MoW2S4Se2, atomically thin sheet, biaxially strained in plane by -3% / PET-OMat-S (machine-learned potential) / total energy per atom referenced to zero strain 26.15 meV per atom / average in-plane stress σ2D (+ tensile, − compressive) -4.941 N/m
TiSO5 in Pnma, #62, +1% axial strain in the [010] direction / CHGNet 0.3.0 (machine-learned potential) / total energy per atom referenced to zero strain 0.423 meV per atom / axial stress under uniaxial loading (tensile positive) 0.924 GPa
Ge3SiO8 in P2, +3% uniaxial strain along [100] / PBE / total energy per atom referenced to zero strain 7.320 meV per atom / axial stress under uniaxial loading (tensile positive) 8.919 GPa
SnTiBa2O6 in P4/mmm, #123, ε_biax = +1.5% in the (001) plane / rigid-ion Morse (force field) / total energy per atom referenced to zero strain 4.572 meV per atom / mean biaxial stress (tension positive) 3.546 GPa
Ni8PtFe3 in Pmmm, #47, ε_biax = -3% in the (100) plane / EAM (force field) / total energy per atom referenced to zero strain 11.71 meV per atom / mean biaxial stress (tension positive) -6.011 GPa
rhodium silicide (RhSi) in P21/c, #14, ε_biax = -1.5% in the (001) plane / PET-OMAD-S (machine-learned potential) / total energy per atom referenced to zero strain 6.349 meV per atom / mean biaxial stress (tension positive) -5.255 GPa
GaInZn4O7 in P63/mmc, #194, ε_biax = -2.4% in the (0001) plane / MACE-MPA-0 (machine-learned potential) / total energy per atom referenced to zero strain 11.28 meV per atom / mean biaxial stress (tension positive) -6.381 GPa
SnSiO4 in Pnc2, +3.38% shear strain between [001] and [010] / MACE-MPA-0 (machine-learned potential) / total energy per atom referenced to zero strain 1.246 meV per atom / shear component of the stress tensor 1.200 GPa
Na3AsS4 in P-421c, -2.4% biaxial strain in the (100) plane / PBE / total energy per atom referenced to zero strain 4.478 meV per atom / mean biaxial stress (tension positive) -1.189 GPa
Mn2Bi2O3Se2 in I4/mmm, #139, ε = +3% along [100], all other strain components zero / PET-OMat-S (machine-learned potential) (remark: not the ground state) / total energy per atom referenced to zero strain 6.853 meV per atom / axial stress under uniaxial loading (tensile positive) 3.869 GPa
cubic strontium titanate, ε_biax = +2% in the (001) plane / PET-OMAD-S (machine-learned potential) / total energy per atom referenced to zero strain 10.18 meV per atom / mean biaxial stress (tension positive) 6.681 GPa
cubic rubidium zinc fluoride, under +1.5% shear between [110] and [001] / BLYP / total energy per atom referenced to zero strain 0.388 meV per atom / shear component of the stress tensor 0.552 GPa
ordered Mg0.75Zn0.25O in Imm2, #44, +1% axial strain in the [100] direction / MACE-MPA-0 (machine-learned potential) / total energy per atom referenced to zero strain 0.267 meV per atom / axial stress under uniaxial loading (tensile positive) 0.738 GPa
zinc-blende indium arsenide, ε_biax = -1.6% in the (001) plane / PBE / total energy per atom referenced to zero strain 3.298 meV per atom / mean biaxial stress (tension positive) -1.146 GPa
SbNbN2Cl2 in R3m, #160, under +4.5% shear between [1-100] and [0001] / optB88-vdW / total energy per atom referenced to zero strain 1.542 meV per atom / shear component of the stress tensor 0.650 GPa
ordered In2Si0.5Ge1.5O7 in R-3m, #166, -2% axial strain in the [1-100] direction / PBE / total energy per atom referenced to zero strain 2.647 meV per atom / axial stress under uniaxial loading (tensile positive) -4.077 GPa